DFT results

Formula & System & Functional & Remark & Result \\
\hline
Ir on the Al site at the coincidence interface between IrAl(110) and O-terminated α-quartz SiO2(0001) & one antisite atom per 1.27 nm², matched at 10:6 surface cells, rotated by 0°, SiO2 strained by 1.4% and -0.6% & DFT (r2SCAN) & not checked against measurements; an idealized interface, with no sites tried inside the SiO2; the partner has distorted; the host has moments that may be an artifact & min E_seg vs. substitutional solute in bulk IrAl (E_seg < 0: segregation favored) -0.97 eV \\
Si on the Ir site at the coincidence interface between IrAl(110) and Ta-terminated TaN(0001) in the WC structure & substituting on the most compressed Ir site, one solute atom per 1.14 nm², matched at 9:16 surface cells, rotated by 5.9°, TaN strained by -0.4% and -4.2% & DFT (r2SCAN) & not checked against measurements; an idealized interface, with no sites tried inside the TaN & energy change on moving the solute from a substitutional site in bulk IrAl to the segregation site 0.05 eV \\
substitutional Sn on the Al site at the Σ3 (112)[1-10] symmetric tilt grain boundary of CsCl-type IrAl & one solute atom per 0.88 nm² & DFT (PBEsol) & not checked against measurements & min E_seg vs. substitutional solute in bulk IrAl (E_seg < 0: segregation favored) -0.95 eV \\